r2SCAN predicts that the 12 O atoms (those within 4 Å of the defect) at an O vacancy (charge +2; the missing O was bonded to 1 Ga and 2 Zn; nearest metals Zn at 2.3 Å, Zn at 2.4 Å, Ga at 2.5 Å, Zn at 2.9 Å and Ga at 3.0 Å) in non-crystalline In–Ga–Zn oxide with [In]:[Ga]:[Zn] = 1:3:6 (remark: not checked against measurements; a learned potential made the glass; without the cell's charged background, about 0.2 eV higher per unit of positive charge) has an average initial-state O 1s core-level binding energy shift relative to the same atoms in the defect-free structure of 0.20 eV.
r2SCAN gives the 19 O atoms (those within 4 Å of the defect) at an O vacancy holding two H (charge 0; as two H on metals; the missing O was bonded to 1 In, 1 Ga and 2 Zn; nearest metals Zn at 1.9 Å, Zn at 2.0 Å, In at 2.2 Å, Ga at 2.3 Å and Ga at 3.6 Å) in amorphous In-Ga-Zn oxide (In:Ga:Zn = 1:4:1) (remark: not checked against measurements; a learned potential made the glass; includes a lasting rearrangement of the glass) an average initial-state O 1s core-level binding energy shift relative to the same atoms in the defect-free structure of 0.03 eV.
r2SCAN gives the 16 O atoms (those within 4 Å of the defect) at an O vacancy with one H 3.0 Å away (charge +1; as H on metal; the missing O was bonded to 2 In and 2 Ga; the metals nearest to the vacant site are In at 2.2 Å, Ga at 2.4 Å, Ga at 2.4 Å, In at 2.8 Å and Ga at 3.4 Å) in amorphous ternary oxide containing indium and gallium in a mole ratio of 1 to 1 (remark: not checked against measurements; a learned potential made the glass; without the cell's charged background, about 0.2 eV higher per unit of positive charge) an average initial-state O 1s core-level binding energy shift relative to the same atoms in the defect-free structure of -0.03 eV.
r2SCAN gives the 12 non-hydroxyl O atoms (those within 4 Å of the defect) at interstitial H (charge -1; as a hydroxyl; nearest metals Zn at 2.5 Å, Zn at 2.5 Å, Zn at 2.8 Å, Zn at 2.9 Å and Ga at 3.0 Å) in amorphous ternary oxide containing gallium and zinc in a mole ratio of 1 to 5 (remark: not checked against measurements; a learned potential made the glass; metals trap two of the electrons, and in HSE06 such forms are almost never as stable as charge +1; includes a lasting rearrangement of the glass; without the cell's charged background, about 0.2 eV higher per unit of positive charge) an average initial-state O 1s core-level binding energy shift relative to the same atoms in the defect-free structure of 0.14 eV.
r2SCAN predicts that the 10 non-hydroxyl O atoms (those within 4 Å of the defect) at interstitial H (charge +1; as a hydroxyl; nearest metals Zn at 2.4 Å, Zn at 2.5 Å, Zn at 2.5 Å, In at 2.6 Å and In at 3.0 Å) in amorphous In-Ga-Zn oxide (In:Ga:Zn = 2:1:2) (remark: not checked against measurements; a learned potential made the glass; includes a lasting rearrangement of the glass; without the cell's charged background, about 0.2 eV higher per unit of positive charge) has an average initial-state O 1s core-level binding energy shift relative to the same atoms in the defect-free structure of -0.05 eV.
r2SCAN predicts that the 102 O atoms in non-crystalline In–Ga–Zn oxide with [In]:[Ga]:[Zn] = 4:1:1 (quenched structure 5, no defects) (remark: not checked against measurements; a learned potential made the glass) has a site-averaged O 1s binding energy shift ΔE_B neglecting final-state effects for the 17 atoms with a first coordination shell of 4 In, relative to the overall O average of 0.07 eV and a mean O 1s core-level binding-energy shift for the 4 sites with 1 In, 1 Ga and 1 Zn nearest neighbors (initial state, relative to the mean of all O sites) of -0.14 eV.
r2SCAN gives the 13 O atoms (those within 4 Å of the defect) at an O vacancy (charge +2; the missing O was bonded to 3 Ga; nearest metals Ga at 1.8 Å, Ga at 1.9 Å, Ga at 2.6 Å, Ga at 3.2 Å and Ga at 3.3 Å) in amorphous ternary oxide containing gallium and zinc in a mole ratio of 5 to 1 (remark: not checked against measurements; a learned potential made the glass; includes a lasting rearrangement of the glass; without the cell's charged background, about 0.2 eV higher per unit of positive charge) an average initial-state O 1s core-level binding energy shift relative to the same atoms in the defect-free structure of 0.10 eV.
r2SCAN predicts that the 9 O atoms (those within 4 Å of the defect) at interstitial H (charge -1; as H on metal; nearest metals Zn at 1.6 Å, Ga at 1.7 Å, Ga at 3.5 Å, In at 3.5 Å and In at 3.6 Å) in non-crystalline In–Ga–Zn oxide with [In]:[Ga]:[Zn] = 1:1:2 (remark: not checked against measurements; a learned potential made the glass; usually not the lowest form at this charge; without the cell's charged background, about 0.2 eV higher per unit of positive charge) has an average initial-state O 1s core-level binding energy shift relative to the same atoms in the defect-free structure of -0.36 eV.
r2SCAN predicts that the 11 O atoms (those within 4 Å of the defect) at interstitial H (charge -1; as H on metal; nearest metals In at 1.7 Å, In at 2.0 Å, In at 3.0 Å, In at 3.3 Å and In at 3.4 Å) in amorphous In-Ga oxide (In:Ga = 3:1) (remark: not checked against measurements; a learned potential made the glass; usually not the lowest form at this charge; without the cell's charged background, about 0.2 eV higher per unit of positive charge) has an average initial-state O 1s core-level binding energy shift relative to the same atoms in the defect-free structure of -0.14 eV.
r2SCAN gives the 13 non-hydroxyl O atoms (those within 4 Å of the defect) at interstitial H (charge -1; as a hydroxyl; nearest metals In at 2.5 Å, Ga at 2.6 Å, Ga at 2.6 Å, In at 3.0 Å and Ga at 3.2 Å) in amorphous In-Ga oxide (In:Ga = 1:5) (remark: not checked against measurements; a learned potential made the glass; metals trap two of the electrons, and in HSE06 such forms are almost never as stable as charge +1; without the cell's charged background, about 0.2 eV higher per unit of positive charge) an average initial-state O 1s core-level binding energy shift relative to the same atoms in the defect-free structure of -0.04 eV.
r2SCAN gives the 10 non-hydroxyl O atoms (those within 4 Å of the defect) at interstitial H (charge -1; as a hydroxyl; nearest metals Zn at 2.3 Å, Zn at 2.4 Å, Ga at 2.6 Å, Zn at 2.9 Å and Ga at 2.9 Å) in amorphous ternary oxide containing gallium and zinc in a mole ratio of 1 to 1 (remark: not checked against measurements; a learned potential made the glass; metals trap two of the electrons; includes a lasting rearrangement of the glass; without the cell's charged background, about 0.2 eV higher per unit of positive charge) an average initial-state O 1s core-level binding energy shift relative to the same atoms in the defect-free structure of 0.01 eV.
r2SCAN gives the 14 non-hydroxyl O atoms (those within 4 Å of the defect) at an O vacancy holding two H (charge +2; as one H on metal and a hydroxyl; the missing O was bonded to 2 In and 1 Ga; nearest metals Ga at 1.8 Å, In at 2.3 Å, In at 2.4 Å, Zn at 3.4 Å and Zn at 3.7 Å) in non-crystalline In–Ga–Zn oxide with [In]:[Ga]:[Zn] = 5:1:6 (remark: not checked against measurements; a learned potential made the glass; without the cell's charged background, about 0.2 eV higher per unit of positive charge) an average initial-state O 1s core-level binding energy shift relative to the same atoms in the defect-free structure of 0.02 eV.
r2SCAN gives the 13 O atoms (those within 4 Å of the defect) at an O vacancy holding one H (charge +1; as H on metal; the missing O was bonded to 4 In; nearest metals In at 2.0 Å, In at 2.4 Å, In at 2.5 Å, In at 2.6 Å and In at 3.4 Å) in In2O3 in the amorphous phase (remark: not checked against measurements; a learned potential made the glass; without the cell's charged background, about 0.2 eV higher per unit of positive charge) an average initial-state O 1s core-level binding energy shift relative to the same atoms in the defect-free structure of 0.08 eV.
r2SCAN predicts that the 16 O atoms (those within 4 Å of the defect) at an O vacancy with one H 2.4 Å away (charge -1; as H on metal; the missing O was bonded to 1 In, 1 Ga and 2 Zn; the metals nearest to the vacant site are In at 1.7 Å, In at 1.9 Å, Ga at 2.5 Å, In at 2.5 Å and In at 3.4 Å) in non-crystalline In–Ga–Zn oxide with [In]:[Ga]:[Zn] = 3:2:1 (remark: not checked against measurements; a learned potential made the glass; it may ionize in a larger cell; metals trap two of the electrons, and in HSE06 such forms are almost never as stable as charge +1; without the cell's charged background, about 0.2 eV higher per unit of positive charge) has an average initial-state O 1s core-level binding energy shift relative to the same atoms in the defect-free structure of -0.09 eV.
r2SCAN predicts that the 90 O atoms in amorphous In-Ga-Zn oxide (In:Ga:Zn = 2:1:3) (defect-free, quenched sample 3) (remark: not checked against measurements; a learned potential made the glass) has an average initial-state chemical shift in O 1s binding energy for the 8 atoms coordinated to 2 Ga and 1 Zn, with respect to the mean over all oxygen atoms of 0.08 eV, an average initial-state chemical shift in O 1s binding energy for the 4 atoms coordinated to 1 Ga and 3 Zn, with respect to the mean over all oxygen atoms of 0.30 eV, an average initial-state chemical shift in O 1s binding energy for the 4 atoms coordinated to 2 In and 1 Ga, with respect to the mean over all oxygen atoms of 0.07 eV, a mean O 1s core-level binding-energy shift for the 11 sites with 2 In, 1 Ga and 1 Zn nearest neighbors (initial state, relative to the mean of all O sites) of 0.03 eV, an average initial-state chemical shift in O 1s binding energy for the 8 atoms coordinated to 2 In and 1 Zn, with respect to the mean over all oxygen atoms of -0.32 eV and an average initial-state chemical shift in O 1s binding energy for the 15 atoms coordinated to 2 In and 2 Zn, with respect to the mean over all oxygen atoms of -0.06 eV.
r2SCAN predicts that the 9 O atoms (those within 4 Å of the defect) at an O vacancy (charge +2; the missing O was bonded to 4 In; nearest metals In at 2.4 Å, In at 2.5 Å, In at 2.5 Å, In at 2.7 Å and Zn at 3.5 Å) in amorphous ternary oxide containing indium and zinc in a mole ratio of 2 to 1 (remark: not checked against measurements; a learned potential made the glass; without the cell's charged background, about 0.2 eV higher per unit of positive charge) has an average initial-state O 1s core-level binding energy shift relative to the same atoms in the defect-free structure of 0.17 eV.